First-principles data

With LDA, we obtain for neutral Te on the Se site (Te_Se) in Bi3Te2Se (P-3m1, #164) (36-atom cell, from the pure elements) (remark: doubtful: it includes the strain energy of another functional's geometry) a formation energy of 0.33 eV.
With r²SCAN+D3(BJ)-ATM+SOC, we obtain for a (100)-oriented surface of LaSc2Al2 (P4/mbm, #127) (17.0 Å film) (remark: doubtful: it includes the strain energy of another functional's geometry) a surface energy of 1.56 J/m2.
With r²SCAN+SOC, we obtain for AgCu4Zn5 (P4/mmm, #123) a density of states within about 0.2 eV of the Fermi level of 0.247 states/eV per atom.
With DSH, we obtain for P substituting for Ga in zinc-blende GaAs (F-43m) (1 in 16) a computed gap between filled and empty levels of 0.664 eV.
Calculations on a neutral Ti vacancy defect (Vac_Ti) (site 1 of 2) in HfTi2NbN4 (P4mm, #99) (32-atom cell) with r2SCAN yield a mean outward shift of the defect site's first shell of neighbours of 0.047 Å and a largest shift of a host atom of 0.097 Å.
Calculations on LaCo2Zn5 (Immm, #71) with SevenNet-l3i5 (machine-learned potential) yield a shear modulus (Hill average) of 25.32 GPa, a Young's modulus (Hill average) of 69.21 GPa, a Poisson's ratio (Hill average) of 0.367, a longitudinal speed of sound in a polycrystal of 4.055 km/s, a transverse speed of sound in a polycrystal of 1.860 km/s and an elastic Debye temperature of 244.8 K.
Calculations on a (11-20)-oriented surface of Ta2Nb2CN3 (P-3m1, #164) (7.7 Å film) with r2SCAN yield a mean distance to the nearest neighbour of 2.076 Å, a distance between the film's outermost nuclei of 6.505 Å and a shortest distance between two atoms of 2.003 Å.
With r²SCAN+SOC, we obtain for a (11-20)-oriented surface of AuGa (P63/mmc, #194) (3.8 Å film) a work function of 4.86 eV.
Calculations on a (100)-oriented surface of SrIr2Si2 (P4/nmm, #129) (4.1 Å film) with HSE06 (remark: doubtful) yield a density of states within about 0.2 eV of the Fermi level of 0.282 states/eV per atom.
Calculations on a sheet of Sn2Se3Te (Pmn21) (1 layer) with HSE06+D3(BJ) yield a computed band gap of 0.56 eV.
With rVV10, we obtain for Ca2MnI6 (R-3) a volume of 37.8 Å³/atom.
Calculations on Ta3Al2 (P4/mbm, #127) with HISS+SOC yield a computed band gap of 0.00 eV.
With PBEsol, we obtain for a (0001)-oriented surface of NbIr3 (P63/mmc, #194) (8.9 Å film) a work function of 5.41 eV.
With v2-sregTM, we obtain for a (010)-oriented surface of Pd6Ag5Bi (Cmmm, #65) (18.7 Å film) a density of states within about 0.2 eV of the Fermi level of 0.311 states/eV per atom.
With HSE06, we obtain for VCoNi2Si5 (Imm2, #44) a computed band gap of 0.00 eV.
With r2SCAN, we obtain for a (100)-oriented surface of Zn2TaN3 (Cmc21, #36) (14.6 Å film) a surface energy of 1.12 J/m2.
Calculations on Te substituting for As (site 1 of 2) in Nb4AsP3 (Cm) (1 in 4) with r2SCAN yield a substitution energy of 1.46 eV.
With SCAN+rVV10, we obtain for a (100)-oriented surface of ZrMoN (P4/nmm, #129) (6.4 Å film) (remark: doubtful: it includes the strain energy of another functional's geometry) a surface energy of 3.37 J/m2.
With PBEsol, we obtain for a Si dopant on an In site (Si_In) in InB4P5 (Imm2, #44) (1 in 5) (remark: doubtful: it relaxed to a cell whose proportions differ from the given one's by over 8%) a density of states within about 0.4 eV of the Fermi level of 0.110 states/eV per atom.
Calculations on CuGeAsTe (R3m, #160) with r2SCAN yield a density of states within about 0.4 eV of the Fermi level of 0.273 states/eV per atom.
Calculations on a (101)-oriented surface of FeIn2Se4 (I-42m, #121) (5.1 Å film) with r2SCAN yield an ionization energy of 5.23 eV.
Calculations on a neutral Ti vacancy defect (Vac_Ti) (site 2 of 3) in Ti5MoCo4 (P4/mmm, #123) (40-atom cell) with PBEsol yield a density of states within about 0.4 eV of the Fermi level of 1.006 states/eV per atom.
With PBEsol, we obtain for MgCu2SiSe3Te (Cm, #8) a bulk modulus of 63 GPa.
With PBEsol, we obtain for BaSr4Ta4O15 (P3m1, #156) a hole mass (harmonic mean over directions) of 1.489 m_e.